Relaxed structures from a DFT study of an O vacancy near the interface of orthorhombic Hf0.5Zr0.5O2(100) on amorphous Al2O3

They can include metastable forms and reference structures, such as a clean host or a free molecule. Learned potentials proposed many of the starting structures, and made any amorphous part.

A periodic cell (Al54Hf25O180Zr25, charge +2), relaxed in r2SCAN:
284
Lattice="11.3069 0 0 0.0483 11.343 0 0 0 24.4208" pbc="T T T"
O 7.099 3.978 0.03
O 6.139 1.619 0.073
O 3.598 8.192 0.117
O 7.546 8.656 0.098
O 4.484 10.806 0.054
O 4.676 4.487 0.209
O 8.627 6.108 0.162
O 1.432 3.301 0.343
O 1.962 11.191 0.291
O 10.084 10.091 0.368
O 8.907 2.174 0.504
O 11.14 6.471 0.514
Zr 6.396 11.137 0.933
Zr 4.124 6.376 1.046
Zr 8.847 4.259 1.171
Zr 11.089 8.34 1.246
Zr 1.891 1.603 1.412
Hf 3.266 9.764 1.436
Hf 5.536 3.08 1.47
Hf 1.048 5.084 1.458
Hf 7.537 7.209 1.505
Hf 9.81 0.615 1.559
O 3.81 1.865 1.807
O 8.136 10.93 1.951
O 10.632 4.06 2.104
O 1.529 8.725 2.072
O 5.907 6.162 2.219
O 9.425 7.924 2.415
O 5.055 10.237 2.448
O 2.776 5.643 2.529
O 0.33 1.116 2.568
O 7.294 3.434 2.569
O 6.069 1.23 2.697
O 3.84 8.028 2.716
O 8.354 5.682 2.801
O 1.589 3.39 2.87
O 10.534 10.271 2.86
O 2.583 11.107 2.988
O 0.367 6.46 3.073
O 7.068 8.544 3.089
O 9.352 1.783 3.213
O 4.86 3.953 3.228
Zr 4.363 0.666 3.734
Zr 8.769 9.659 3.715
Zr 11.09 2.908 3.846
Zr 2.11 7.45 3.79
Zr 6.574 5.144 3.88
Hf 7.537 1.865 4.095
Hf 3.064 4.099 4.145
Hf 9.865 6.395 4.078
Hf 5.312 8.655 4.088
Hf 0.764 10.893 4.122
O 3.174 2.034 4.631
O 0.939 8.87 4.647
O 7.705 11.134 4.621
O 9.987 4.372 4.68
O 5.416 6.627 4.692
O 2.392 5.843 5.131
O 9.2 8.108 5.092
O 4.67 10.4 5.096
O 0.128 1.281 5.158
O 6.92 3.549 5.207
O 5.788 1.314 5.371
O 1.297 3.553 5.443
O 8.079 5.85 5.382
O 3.541 8.139 5.375
O 10.361 10.376 5.437
O 8.844 2.042 5.828
O 11.117 6.575 5.805
O 6.613 8.859 5.792
O 2.094 11.085 5.799
O 4.33 4.3 5.855
Zr 1.944 1.79 6.422
Zr 8.731 4.105 6.437
Zr 4.213 6.377 6.421
Zr 10.997 8.633 6.416
Zr 6.502 10.909 6.393
Hf 9.968 0.622 6.736
Hf 0.948 5.154 6.737
Hf 7.749 7.43 6.718
Hf 3.248 9.703 6.742
Hf 5.486 2.883 6.76
O 3.784 1.715 7.298
O 10.57 3.991 7.314
O 6.073 6.256 7.252
O 1.532 8.588 7.292
O 8.31 10.816 7.301
O 0.453 1.1 7.75
O 2.724 5.658 7.719
O 7.259 3.409 7.789
O 9.513 7.948 7.767
O 5.042 10.2 7.791
O 6.148 1.15 8.03
O 8.441 5.676 7.996
O 3.896 7.957 7.998
O 10.642 10.2 8.035
O 1.602 3.385 8.065
O 9.395 1.76 8.489
O 4.892 3.976 8.497
O 0.367 6.3 8.452
O 7.155 8.515 8.452
O 2.679 10.809 8.491
Zr 4.389 0.579 9.045
Zr 6.615 5.159 9.028
Zr 2.119 7.385 9.014
Zr 11.104 2.859 9.065
Zr 8.842 9.71 9.082
Hf 0.819 10.819 9.298
Hf 7.598 1.857 9.423
Hf 3.088 4.003 9.368
Hf 9.879 6.392 9.355
Hf 5.38 8.58 9.402
O 5.356 6.539 9.824
O 3.189 1.961 9.931
O 0.928 8.808 9.914
O 10.068 4.37 10.004
O 7.715 11.173 9.963
O 2.425 5.725 10.247
O 0.181 1.182 10.325
O 6.982 3.578 10.388
O 9.3 8.112 10.425
O 4.739 10.326 10.514
O 8.055 5.882 10.552
O 10.305 10.432 10.634
O 5.737 1.335 10.701
O 1.305 3.466 10.727
O 3.513 8.064 10.663
O 6.782 8.883 11.008
O 8.885 2.021 11.168
O 4.349 4.233 11.223
O 11.117 6.61 11.185
O 2.101 10.903 11.191
Zr 1.886 1.546 11.535
Zr 4.106 6.274 11.63
Zr 11.065 8.758 11.648
Zr 8.632 4.163 11.664
Zr 6.533 10.859 11.695
Hf 0.802 5.054 11.874
Hf 7.896 7.418 11.96
Hf 3.401 9.549 12.1
Hf 10.015 0.609 12.159
Hf 5.367 2.744 12.176
O 5.926 6.817 12.337
O 3.45 1.961 12.742
O 10.469 4.109 12.663
O 2.351 5.923 12.73
O 8.455 10.664 12.686
O 1.507 8.538 12.801
O 0.398 1.617 12.951
O 7.1 3.416 12.981
O 8.37 5.721 13.107
O 11.107 10.353 13.139
O 6.16 0.929 13.202
O 9.705 8.085 13.153
O 5.221 9.798 13.194
O 3.831 7.717 13.415
O 7.414 8.256 13.833
O 9.414 1.96 13.908
Al 10.957 2.947 13.936
O 1.383 3.855 13.92
Al 5.654 7.799 13.864
O 2.876 10.441 13.897
Al 2.119 7.184 14.007
O 4.446 3.78 14.117
Al 8.717 9.507 14.061
Al 2.921 2.884 14.163
Al 1.207 9.912 14.195
Al 7.903 2.716 14.363
O 0.334 6.358 14.478
Al 7.733 5.741 14.744
Al 6.439 0.319 14.824
O 5.987 6.078 14.791
Al 10.207 7.354 14.755
Al 4.254 9.925 14.959
Al 4.572 5.138 15.158
O 2.844 5.863 15.281
O 1.596 8.4 15.307
O 7.833 10.552 15.254
O 8.08 4.135 15.42
Al 0.914 4.91 15.357
O 10.065 9.04 15.445
O 6.987 1.808 15.511
O 2.396 2.104 15.545
O 5.303 8.493 15.467
O 10.79 3.845 15.591
O 0.811 10.946 15.667
O 8.973 6.573 15.764
O 5.102 11.29 15.778
Al 1.7 0.896 16.475
O 3.295 9.88 16.497
Al 11.07 9.923 16.627
Al 9.351 3.998 16.65
Al 6.194 8.115 16.943
Al 8.292 10.28 16.933
O 4.428 4.92 16.956
Al 2.246 8.634 16.953
Al 2.916 5.809 17.071
Al 7.326 1.974 17.201
O 1.244 5.199 17.187
O 9.079 2.334 17.25
O 7.929 8.604 17.329
O 6.674 6.435 17.428
Al 4.384 10.951 17.435
O 9.885 10.895 17.479
O 7.389 0.271 17.749
O 0.524 1.422 17.727
Al 8.594 6.855 17.701
O 2.828 0.581 17.808
O 3.103 7.345 17.824
O 6.433 3.206 17.929
Al 5.936 4.851 17.909
O 0.769 9.104 17.86
O 5.399 9.345 17.877
O 8.982 5.058 18.008
Al 10.158 1.241 18.122
O 10.428 7.057 18.332
Al 0.294 5.74 18.621
O 5.138 0.157 18.942
Al 1.695 1.056 19.115
Al 0.13 8.229 19.352
Al 7.004 0.009 19.451
O 1.388 6.8 19.536
Al 5.059 9.256 19.558
O 10.142 2.028 19.75
O 5.75 4.956 19.666
O 7.978 6.799 19.722
O 10.849 4.644 19.765
O 3.264 9.309 19.78
O 1.63 2.706 19.881
Al 3.05 7.501 19.897
O 4.94 7.501 19.891
Al 9.039 5.103 19.965
O 0.612 11.176 19.997
O 8.734 0.09 20.133
O 9.922 8.859 20.161
O 6.751 1.567 20.318
O 8.079 3.667 20.296
Al 6.281 6.464 20.334
O 2.908 0.605 20.433
Al 4.7 0.97 20.402
O 4.49 2.719 20.371
Al 0.025 3.112 20.439
Al 6.23 3.381 20.444
O 6.455 9.97 20.371
Al 8.547 1.925 20.64
Al 10.28 10.583 20.64
Al 2.094 10.297 20.735
O 0.966 8.848 20.93
Al 2.94 2.746 21.087
Al 8.931 7.68 21.153
O 9.339 5.968 21.567
O 3.062 7.188 21.812
O 5.041 0.247 21.991
O 2.369 4.217 22.023
O 7.771 8.701 22.044
O 6.43 6.253 22.064
Al 6.356 10.267 22.131
O 0.071 2.721 22.163
O 6.181 3.534 22.26
O 8.65 2.055 22.407
O 0.478 6.388 22.439
Al 0.301 8.154 22.43
O 2.814 10.121 22.371
O 10.391 10.559 22.381
Al 2.124 5.881 22.626
O 5.32 8.876 22.573
O 2.782 1.805 22.735
Al 3.617 8.584 22.827
O 9.894 7.993 22.913
Al 3.593 0.205 23.09
Al 1.542 3.029 23.091
Al 6.612 7.762 23.114
Al 10.078 6.003 23.312
Al 7.209 2.511 23.377
Al 6.03 4.993 23.395
Al 8.851 9.559 23.432
O 7.459 10.864 23.409
Al 10.064 2.442 23.457
O 10.075 4.213 23.82
O 0.854 8.997 23.849
Al 0.251 10.729 23.803
O 11.086 1.115 24.272
O 5.901 6.68 24.322
O 2.388 5.807 24.37

A periodic cell (Al54Hf25O180Zr25, charge +1, net moment 1 μB), relaxed in r2SCAN:
284
Lattice="11.3069 0 0 0.0483 11.343 0 0 0 24.4208" pbc="T T T"
O 7.11 3.984 0.014
O 4.525 10.788 0.049
O 6.163 1.628 0.077
O 3.608 8.195 0.115
O 7.554 8.653 0.084
O 4.682 4.493 0.217
O 8.627 6.114 0.163
O 2.031 11.173 0.152
O 1.403 3.371 0.354
O 10.09 10.08 0.355
O 8.931 2.187 0.531
O 11.136 6.469 0.512
Zr 6.404 11.152 0.942
Zr 4.13 6.396 1.052
Zr 8.852 4.263 1.171
Zr 11.091 8.341 1.244
Hf 3.271 9.787 1.424
Hf 9.832 0.609 1.547
Zr 1.953 1.618 1.454
Hf 5.556 3.09 1.474
Hf 1.061 5.093 1.457
Hf 7.542 7.217 1.501
O 3.898 1.867 1.817
O 8.155 10.91 1.951
O 10.629 4.092 2.121
O 1.538 8.72 2.055
O 5.916 6.168 2.216
O 9.42 7.925 2.41
O 2.786 5.662 2.538
O 5.067 10.254 2.456
O 0.31 1.096 2.562
O 7.305 3.451 2.575
O 6.114 1.228 2.7
O 3.856 8.036 2.712
O 8.354 5.694 2.808
O 1.594 3.421 2.887
O 10.549 10.244 2.855
O 2.589 11.07 2.99
O 0.367 6.49 3.083
O 7.068 8.551 3.091
O 9.354 1.786 3.217
O 4.869 3.969 3.24
Zr 4.351 0.704 3.701
Zr 8.77 9.668 3.697
Zr 11.096 2.91 3.828
Zr 2.117 7.471 3.777
Zr 6.574 5.16 3.881
Hf 7.547 1.876 4.093
Hf 9.869 6.401 4.071
Hf 5.309 8.688 4.081
Hf 0.766 10.914 4.108
Hf 3.067 4.122 4.151
O 0.948 8.886 4.649
O 7.716 11.143 4.63
O 3.193 2.071 4.668
O 9.992 4.376 4.688
O 5.424 6.65 4.694
O 2.394 5.865 5.138
O 9.207 8.118 5.088
O 4.671 10.423 5.104
O 0.136 1.298 5.162
O 6.931 3.564 5.21
O 5.794 1.333 5.372
O 8.083 5.862 5.389
O 3.546 8.159 5.373
O 10.366 10.392 5.434
O 1.296 3.572 5.452
O 8.85 2.053 5.84
O 11.116 6.586 5.813
O 6.617 8.874 5.795
O 2.097 11.103 5.801
O 4.346 4.33 5.866
Zr 1.952 1.808 6.416
Zr 8.739 4.116 6.431
Zr 4.22 6.398 6.414
Zr 11.005 8.646 6.402
Zr 6.503 10.926 6.379
Hf 9.976 0.632 6.731
Hf 0.954 5.169 6.733
Hf 7.755 7.446 6.71
Hf 3.256 9.723 6.731
Hf 5.491 2.897 6.752
O 3.789 1.73 7.314
O 10.574 4.006 7.325
O 6.078 6.275 7.258
O 1.537 8.601 7.294
O 8.314 10.828 7.307
O 2.729 5.672 7.722
O 0.455 1.113 7.755
O 7.261 3.421 7.79
O 9.518 7.962 7.765
O 5.048 10.213 7.797
O 6.155 1.162 8.031
O 8.446 5.687 7.999
O 3.902 7.972 7.999
O 10.649 10.208 8.032
O 1.609 3.397 8.069
O 9.4 1.77 8.496
O 4.898 3.988 8.504
O 0.372 6.312 8.46
O 7.161 8.524 8.458
O 2.684 10.822 8.495
Zr 4.395 0.591 9.04
Zr 6.619 5.172 9.022
Zr 2.125 7.398 9.009
Zr 11.109 2.869 9.06
Zr 8.847 9.721 9.072
Hf 9.881 6.403 9.35
Hf 0.823 10.828 9.293
Hf 7.601 1.866 9.418
Hf 3.093 4.015 9.363
Hf 5.382 8.593 9.398
O 5.357 6.55 9.828
O 3.197 1.974 9.941
O 0.932 8.818 9.917
O 10.073 4.381 10.011
O 7.719 11.181 9.968
O 2.431 5.735 10.248
O 0.184 1.188 10.327
O 6.987 3.587 10.387
O 9.302 8.121 10.425
O 4.743 10.335 10.522
O 8.056 5.891 10.553
O 10.308 10.438 10.633
O 5.742 1.343 10.704
O 1.307 3.474 10.727
O 3.515 8.075 10.668
O 6.781 8.889 11.015
O 8.887 2.027 11.173
O 4.352 4.242 11.232
O 11.119 6.62 11.19
O 2.107 10.909 11.198
Zr 1.889 1.553 11.53
Zr 4.108 6.284 11.629
Zr 11.068 8.763 11.645
Zr 8.633 4.17 11.66
Zr 6.538 10.865 11.693
Hf 0.801 5.06 11.872
Hf 7.898 7.425 11.959
Hf 3.407 9.558 12.105
Hf 10.019 0.612 12.154
Hf 5.365 2.748 12.175
O 5.928 6.821 12.341
O 3.45 1.958 12.747
O 10.468 4.112 12.664
O 2.351 5.93 12.728
O 8.459 10.667 12.691
O 1.51 8.542 12.804
O 0.399 1.619 12.95
O 7.097 3.419 12.981
O 8.371 5.724 13.107
O 11.11 10.355 13.14
O 6.164 0.931 13.205
O 9.707 8.087 13.152
O 5.225 9.801 13.207
O 3.835 7.72 13.421
O 7.417 8.258 13.835
O 9.414 1.956 13.906
Al 10.955 2.946 13.931
O 1.382 3.861 13.908
Al 5.659 7.802 13.868
O 2.879 10.44 13.908
Al 2.121 7.185 14.008
O 4.444 3.773 14.122
Al 8.72 9.508 14.064
Al 2.916 2.885 14.161
Al 1.209 9.91 14.197
Al 7.899 2.705 14.357
O 0.331 6.357 14.482
Al 7.733 5.73 14.743
Al 6.435 0.308 14.825
O 5.988 6.071 14.79
Al 10.201 7.348 14.752
Al 4.254 9.918 14.972
Al 4.573 5.134 15.156
O 2.845 5.857 15.277
O 1.603 8.398 15.309
O 7.832 10.543 15.261
O 8.083 4.123 15.416
Al 0.91 4.903 15.352
O 10.067 9.033 15.444
O 6.99 1.796 15.51
O 2.364 2.12 15.544
O 5.309 8.488 15.477
O 10.789 3.835 15.586
O 0.809 10.941 15.671
O 8.968 6.566 15.762
O 5.098 11.288 15.783
Al 1.678 0.908 16.476
O 3.305 9.864 16.513
Al 11.069 9.913 16.63
Al 9.35 3.974 16.651
Al 8.285 10.269 16.944
O 4.425 4.904 16.952
Al 6.192 8.109 16.957
Al 2.25 8.621 16.96
Al 2.912 5.791 17.066
Al 7.323 1.958 17.202
O 1.243 5.179 17.179
O 9.078 2.314 17.259
O 7.929 8.59 17.333
O 6.666 6.423 17.429
Al 4.378 10.957 17.447
O 9.881 10.879 17.481
O 0.507 1.42 17.735
Al 8.59 6.837 17.704
O 7.38 0.259 17.753
O 2.813 0.584 17.792
O 3.107 7.324 17.816
O 6.43 3.194 17.918
Al 5.931 4.837 17.909
O 0.765 9.082 17.854
O 5.412 9.349 17.898
O 8.98 5.038 18.001
Al 10.145 1.219 18.151
O 10.427 7.032 18.322
Al 0.29 5.713 18.614
O 5.132 0.2 18.933
Al 1.682 1.036 19.119
Al 0.121 8.205 19.344
Al 6.971 0.017 19.458
O 1.388 6.769 19.523
Al 5.052 9.218 19.575
O 5.737 4.933 19.665
O 7.976 6.773 19.712
O 10.139 2.02 19.77
O 10.847 4.621 19.76
O 3.254 9.266 19.755
O 1.632 2.687 19.896
Al 3.044 7.466 19.903
O 4.941 7.467 19.888
Al 9.037 5.082 19.965
O 0.582 11.141 19.973
O 8.725 0.082 20.107
O 9.909 8.836 20.139
O 6.752 1.561 20.346
O 8.067 3.655 20.295
Al 6.284 6.435 20.337
O 2.874 0.526 20.395
Al 4.632 0.933 20.423
O 4.468 2.692 20.364
Al 6.212 3.355 20.447
O 6.408 9.993 20.395
Al 0.027 3.098 20.461
Al 10.258 10.558 20.623
Al 8.542 1.915 20.651
Al 2.08 10.255 20.713
O 0.954 8.811 20.913
Al 2.935 2.795 21.109
Al 8.932 7.661 21.152
O 9.341 5.949 21.558
O 3.061 7.155 21.806
O 4.967 0.247 22.022
O 7.771 8.681 22.024
O 2.35 4.209 22.057
O 6.434 6.241 22.063
O 0.065 2.711 22.179
Al 6.285 10.3 22.159
O 6.154 3.537 22.256
O 2.811 10.064 22.335
O 8.64 2.053 22.417
O 0.474 6.371 22.437
Al 0.296 8.134 22.425
O 10.376 10.531 22.362
Al 2.115 5.866 22.648
O 5.314 8.853 22.557
O 2.772 1.793 22.675
Al 3.615 8.555 22.822
O 9.889 7.975 22.894
Al 1.536 2.971 23.137
Al 6.62 7.761 23.103
Al 3.478 0.166 23.158
Al 10.075 5.996 23.314
Al 7.189 2.523 23.36
Al 6.024 4.998 23.401
Al 8.846 9.557 23.41
O 7.447 10.859 23.394
Al 10.057 2.438 23.469
O 10.051 4.212 23.812
O 0.844 8.978 23.838
Al 0.261 10.72 23.778
O 11.061 1.086 24.246
O 5.903 6.686 24.316
O 2.401 5.842 24.382

A periodic cell (Al54Hf25O180Zr25, charge +2), relaxed in HSE06:
284
Lattice="11.3069 0 0 0.0483 11.343 0 0 0 24.4208" pbc="T T T"
O 6.143 1.623 0.09
O 7.097 3.985 0.059
O 3.599 8.187 0.127
O 7.566 8.623 0.083
O 4.464 10.823 0.056
O 4.683 4.499 0.228
O 8.638 6.088 0.179
O 1.924 11.19 0.322
O 1.433 3.274 0.353
O 10.078 10.069 0.385
O 8.885 2.186 0.492
O 11.148 6.469 0.516
Zr 6.375 11.154 0.94
Zr 4.129 6.374 1.053
Zr 8.851 4.255 1.178
Zr 11.091 8.32 1.248
Zr 1.897 1.591 1.439
Hf 3.247 9.769 1.435
Hf 5.536 3.084 1.486
Hf 1.052 5.074 1.46
Hf 7.544 7.205 1.507
Hf 9.798 0.613 1.565
O 3.805 1.876 1.832
O 8.114 10.944 1.946
O 10.63 4.074 2.116
O 1.511 8.741 2.085
O 5.902 6.192 2.235
O 9.43 7.93 2.42
O 5.04 10.252 2.44
O 2.774 5.652 2.527
O 0.323 1.127 2.573
O 7.289 3.446 2.581
O 6.058 1.239 2.711
O 3.821 8.04 2.726
O 8.348 5.684 2.807
O 1.582 3.394 2.877
O 10.498 10.303 2.883
O 2.581 11.132 2.987
O 0.37 6.477 3.066
O 7.066 8.562 3.077
O 9.35 1.81 3.201
O 4.865 3.981 3.231
Zr 4.359 0.667 3.739
Zr 8.749 9.658 3.712
Zr 11.086 2.911 3.846
Zr 2.102 7.455 3.791
Zr 6.573 5.151 3.879
Hf 7.54 1.871 4.102
Hf 9.867 6.399 4.082
Hf 5.309 8.653 4.086
Hf 0.754 10.898 4.129
Hf 3.065 4.104 4.15
O 3.195 2.045 4.643
O 7.727 11.144 4.632
O 10.005 4.38 4.692
O 5.435 6.638 4.708
O 0.953 8.879 4.658
O 2.398 5.853 5.124
O 9.207 8.121 5.087
O 4.679 10.404 5.088
O 0.133 1.294 5.155
O 6.924 3.561 5.204
O 5.801 1.311 5.379
O 1.308 3.556 5.446
O 8.088 5.852 5.382
O 3.549 8.139 5.379
O 10.388 10.38 5.458
O 8.856 2.063 5.821
O 11.128 6.596 5.798
O 6.628 8.88 5.78
O 2.106 11.108 5.792
O 4.338 4.321 5.853
Zr 1.946 1.795 6.419
Zr 8.733 4.11 6.433
Zr 4.215 6.382 6.419
Zr 11 8.637 6.418
Zr 6.506 10.909 6.392
Hf 9.969 0.631 6.738
Hf 0.947 5.16 6.735
Hf 7.747 7.436 6.716
Hf 3.246 9.71 6.74
Hf 5.483 2.889 6.759
O 3.776 1.739 7.31
O 10.565 4.013 7.322
O 6.068 6.281 7.261
O 1.525 8.617 7.305
O 8.305 10.841 7.312
O 0.454 1.115 7.74
O 2.72 5.68 7.707
O 7.257 3.422 7.774
O 9.513 7.961 7.76
O 5.04 10.216 7.779
O 6.138 1.161 8.034
O 8.434 5.686 7.991
O 3.889 7.969 7.998
O 10.632 10.211 8.042
O 1.598 3.4 8.065
O 0.374 6.323 8.445
O 7.162 8.541 8.442
O 9.404 1.783 8.481
O 4.899 3.996 8.492
O 2.686 10.83 8.484
Zr 4.388 0.584 9.04
Zr 6.62 5.162 9.019
Zr 2.12 7.391 9.008
Zr 11.108 2.865 9.055
Zr 8.844 9.715 9.078
Hf 0.824 10.818 9.296
Hf 7.604 1.855 9.418
Hf 3.096 4.003 9.367
Hf 9.881 6.395 9.35
Hf 5.383 8.579 9.398
O 5.374 6.543 9.827
O 3.209 1.97 9.942
O 0.945 8.816 9.925
O 10.092 4.38 10.008
O 7.73 11.175 9.974
O 2.445 5.735 10.234
O 0.197 1.192 10.306
O 7.014 3.589 10.36
O 9.302 8.12 10.417
O 8.069 5.88 10.542
O 4.75 10.332 10.503
O 10.319 10.431 10.633
O 5.75 1.337 10.701
O 1.316 3.473 10.718
O 3.526 8.065 10.656
O 6.783 8.891 11.002
O 8.9 2.031 11.157
O 4.362 4.243 11.227
O 11.125 6.625 11.171
O 2.115 10.923 11.186
Zr 1.883 1.556 11.522
Zr 8.634 4.158 11.649
Zr 4.105 6.28 11.621
Zr 11.064 8.759 11.642
Zr 6.532 10.856 11.686
Hf 0.797 5.06 11.86
Hf 7.886 7.413 11.951
Hf 3.398 9.548 12.096
Hf 10.015 0.609 12.157
Hf 5.349 2.732 12.186
O 5.917 6.822 12.333
O 3.43 1.973 12.742
O 10.467 4.122 12.654
O 2.348 5.926 12.716
O 8.45 10.669 12.688
O 1.504 8.54 12.793
O 0.396 1.63 12.928
O 7.103 3.394 12.958
O 8.356 5.712 13.089
O 9.701 8.085 13.139
O 11.111 10.35 13.128
O 6.141 0.912 13.194
O 5.219 9.79 13.184
O 3.827 7.714 13.403
O 7.414 8.246 13.823
O 9.423 1.964 13.891
Al 10.959 2.957 13.922
O 1.378 3.859 13.923
Al 5.65 7.8 13.856
O 2.878 10.428 13.894
Al 2.117 7.183 13.997
O 4.436 3.767 14.134
Al 8.71 9.501 14.052
Al 2.907 2.88 14.172
Al 1.207 9.905 14.189
Al 7.909 2.712 14.346
O 0.329 6.365 14.474
Al 7.726 5.737 14.728
Al 10.197 7.353 14.742
Al 6.437 0.304 14.813
O 5.981 6.07 14.787
Al 4.253 9.915 14.957
Al 4.567 5.134 15.162
O 7.826 10.535 15.249
O 2.84 5.86 15.276
O 1.597 8.398 15.299
O 8.081 4.13 15.4
Al 0.903 4.917 15.352
O 10.059 9.035 15.433
O 7.009 1.787 15.491
O 2.376 2.087 15.542
O 5.304 8.488 15.463
O 10.784 3.85 15.581
O 0.813 10.932 15.666
O 8.966 6.567 15.751
O 5.105 11.278 15.774
Al 1.699 0.879 16.481
O 3.297 9.875 16.495
Al 9.344 3.996 16.637
Al 11.066 9.912 16.618
Al 6.195 8.111 16.939
Al 2.239 8.634 16.946
Al 8.292 10.273 16.926
O 4.421 4.935 16.96
Al 2.906 5.817 17.064
Al 7.335 1.969 17.182
O 9.088 2.331 17.243
O 1.236 5.205 17.18
O 7.926 8.598 17.325
O 6.672 6.435 17.433
Al 4.387 10.943 17.434
O 9.883 10.886 17.469
O 7.402 0.27 17.747
O 0.524 1.395 17.737
Al 8.589 6.845 17.696
O 2.825 0.566 17.813
O 3.087 7.348 17.822
O 6.44 3.215 17.869
Al 5.934 4.847 17.907
O 0.759 9.092 17.852
O 5.397 9.335 17.882
O 8.987 5.055 17.999
Al 10.154 1.23 18.12
O 10.42 7.05 18.341
Al 0.286 5.734 18.618
O 5.148 0.171 18.925
Al 1.694 1.036 19.123
Al 7 0.009 19.445
Al 0.128 8.22 19.352
O 1.381 6.792 19.535
Al 5.06 9.227 19.562
O 10.14 2.016 19.749
O 5.764 4.933 19.668
O 7.975 6.784 19.73
O 10.85 4.628 19.758
O 3.271 9.296 19.796
O 1.631 2.685 19.892
Al 3.037 7.496 19.91
O 4.932 7.476 19.895
Al 9.041 5.096 19.961
O 0.614 11.161 20.017
O 8.732 0.082 20.139
O 9.929 8.846 20.173
O 6.755 1.569 20.312
O 8.082 3.66 20.3
Al 6.281 6.445 20.34
O 2.914 0.587 20.436
Al 4.704 0.961 20.394
O 4.496 2.71 20.403
Al 0.024 3.098 20.44
O 6.442 9.971 20.366
Al 6.238 3.376 20.484
Al 8.548 1.917 20.642
Al 2.095 10.283 20.745
Al 10.276 10.57 20.651
O 0.972 8.833 20.933
Al 2.937 2.733 21.098
Al 8.932 7.667 21.158
O 9.346 5.958 21.566
O 3.058 7.178 21.822
O 5.05 0.235 21.982
O 2.362 4.204 22.036
O 7.767 8.698 22.036
O 6.428 6.245 22.071
Al 6.36 10.251 22.13
O 0.07 2.713 22.167
O 6.205 3.53 22.29
O 8.652 2.05 22.407
O 0.479 6.385 22.448
Al 0.292 8.15 22.433
O 2.812 10.112 22.383
O 10.38 10.531 22.393
Al 2.12 5.872 22.637
O 5.319 8.865 22.577
O 2.78 1.791 22.734
Al 3.617 8.575 22.835
O 9.885 7.976 22.912
Al 3.608 0.199 23.065
Al 1.54 3.012 23.099
Al 6.615 7.753 23.115
Al 10.08 5.996 23.316
Al 7.241 2.514 23.417
Al 6.038 4.991 23.413
Al 8.846 9.544 23.438
O 7.439 10.841 23.431
Al 10.062 2.439 23.458
O 10.078 4.207 23.832
Al 0.232 10.715 23.821
O 0.841 8.987 23.857
O 11.047 1.099 24.273
O 5.904 6.676 24.329
O 2.397 5.795 24.377
